| formula | symmetry | case | theory | ⟨d(B–O)⟩ over 4 O neighbors of the defect B [Å] |
|---|---|---|---|---|
| α-quartz GeO2 | P3121 | point defect B_Ge, charge -1, C2 symmetry | PBEsol at r2SCAN's lattice | 1.485 |